First-principles data

1. AlCu2Pd (space group #123): EAM (force field) (remark: doubtful: it relaxed to a cell whose proportions differ from the given one's by over 8%) bulk modulus K 115 GPa
2. MgZn2Bi2 (space group P-3m1): PET-OMAD-S (machine-learned potential) bulk modulus K 44 GPa
3. FeNi3Pt4 (space group I4/mmm): SevenNet-l3i5 (machine-learned potential) bulk modulus K 248 GPa
4. InSc2Te (space group #166): HSEsol bulk modulus K 70 GPa